Computed values

WTc2O6 (No. 136) / r2SCAN+U / net spin moment 0.00 μB per atom